compound & space group & system & functional & net spin magnetisation per cell [Bohr magnetons] & maximum spin magnetic moment on a single atom [Bohr magnetons] \\
\hline
SnSi2O6 & C2 & In_Sn defect, on 1 of 4 sublattice sites & r2SCAN & 1 & 0.125 \\